DFT results

Compound & System & Functional & Remark & Result \\
\hline
clean (111)-oriented platinum surface & one impact of a neutral 14.3 eV Xe atom, impact at 45° to the surface normal on a slab at 0 K, incoming line at perpendicular distances of 1.09 and 1.00 Å from two uppermost Pt atoms & r2SCAN molecular dynamics & one trajectory, not a mean & total kinetic energy of the atoms remaining at the end of the 336 fs trajectory 2.78 eV; rise in the system's potential energy when the run ends at 336 fs 1.86 eV; final energy loss to the surrounding solid through damping after 336 fs 2.38 eV \\
bare Si(100), with buckled dimers (p(2×2)) & one impact of a neutral 25 eV He atom, incident along the normal, on a line that passes 1.79 Å from Si at the top and 0.84 Å from Si 1.4 Å below the top, slab at 0 K & r2SCAN molecular dynamics & one trajectory, not a mean & total kinetic energy of the atoms remaining at the end of the 454 fs trajectory 5.62 eV; rise in the system's potential energy when the run ends at 454 fs 7.94 eV; final energy loss to the surrounding solid through damping after 454 fs 11.26 eV \\
clean (100)-oriented tungsten surface & one impact of a neutral 15 eV He atom, incident along the normal, on a line that passes 1.18 Å from W at the top and 1.37 Å from W 1.5 Å below the top, slab at 0 K & r2SCAN molecular dynamics & one trajectory, not a mean & total kinetic energy of the atoms remaining at the end of the 272 fs trajectory 3.62 eV; rise in the system's potential energy when the run ends at 272 fs 9.90 eV; final energy loss to the surrounding solid through damping after 272 fs 1.72 eV \\
free sheet of graphene & one impact of a neutral 35 eV Ar atom, incident along the normal, on a line that passes 1.10 Å from C at the top and 1.11 Å from C at the top, slab at 0 K & r2SCAN molecular dynamics & one trajectory, not a mean & total kinetic energy of the atoms remaining at the end of the 182 fs trajectory 14.26 eV; rise in the system's potential energy when the run ends at 182 fs 15.65 eV; final energy loss to the surrounding solid through damping after 182 fs 3.59 eV \\